Simulation summary

We ran r²SCAN on U2PtSi2 (space group C2/m) and found that its density of electronic states at ε$_{F}$ is 0.82 per eV per atom.

When Ni6GeSe2 (space group I4mm) is calculated with r²SCAN, the density of electronic states at ε$_{F}$ is 0.44 per eV per atom.